[r²SCAN+rVV10] Bi12Rh3Ti [R-3]: shear modulus = 32 GPa, elastic modulus = 84 GPa
[r²SCAN] As2PdY2 [P63/mmc]: shear modulus = 42 GPa, elastic modulus = 110 GPa
[GGA-PBEsol] Al2Co3 [I4/mmm]: shear modulus = 103 GPa, elastic modulus = 261 GPa
[GGA-PBEsol] CoGaNi6 [P-6m2]: shear modulus = 94 GPa, elastic modulus = 246 GPa
[r²SCAN] Cs3AgO [Pm-3m]: shear modulus = 8 GPa, elastic modulus = 20 GPa
[r²SCAN] CNTc3 [P63mc]: shear modulus = 158 GPa, elastic modulus = 415 GPa
[r²SCAN] FeGeMn [P-3m1]: shear modulus = 56 GPa, elastic modulus = 141 GPa
[r²SCAN+rVV10] CuGeY [P63/mmc]: shear modulus = 62 GPa, elastic modulus = 154 GPa
[r²SCAN+rVV10] Cu4ErGe4Y3 [P3m1]: shear modulus = 54 GPa, elastic modulus = 135 GPa
[r²SCAN+rVV10] Ca2S4Sn [Fdd2]: shear modulus = 14 GPa, elastic modulus = 39 GPa
[r²SCAN] OSZn2 [I-42d]: shear modulus = 39 GPa, elastic modulus = 104 GPa
[r²SCAN+U] NiRuTaO6 [Pmn21]: shear modulus = 91 GPa, elastic modulus = 239 GPa
[r²SCAN] Ta17CrC9 [P3m1]: shear modulus = 152 GPa, elastic modulus = 381 GPa
[r²SCAN] HgTe2Zn [P-4m2]: shear modulus = 18 GPa, elastic modulus = 48 GPa
[r²SCAN] Mn3V2 [C2/m]: shear modulus = 68 GPa, elastic modulus = 164 GPa
[r²SCAN] Fe3RuAl8 [P42/mnm]: shear modulus = 122.6 GPa, elastic modulus = 283 GPa